DFT results

HISS gives a Ge dangling bond (backed by two O and one Ge) with Sb in place of the Ge near the interface of GeO2 on Ge(001) (model 2) (depth in a-GeO$_{2}$ = 1.2 Å, relative to interface 1) (remark: one site in one model; shallow levels aren't counted) a stable defect charge state q from VBM to CBM of Ge of 0.00 e.
r2SCAN predicts that interstitial H near the interface of Al2O3 on Ge(001) (5.8 Å into the amorphous Al2O3 from interface 2, the lower (001) face of Ge against Al2O3, bonded to 1 O at charge +1, bonded to 2 Al at charge -1) (remark: one site in one model; shallow levels aren't counted; includes a wider rearrangement of the stack) has a stable defect charge state q from VBM to CBM of Ge of 1 e.
TASK predicts that interstitial H near the interface of HfO2 on Ge(001) (0.1 Å into the Ge from interface 2, the lower (001) face of Ge against HfO2, bonded to 1 O at charge +1, bonded to 1 O at charge -1) (remark: one site in one model; shallow levels aren't counted; includes a wider rearrangement of the stack; its depth differs with its charge) has a stable defect charge state q from VBM to CBM of Ge of 1 e.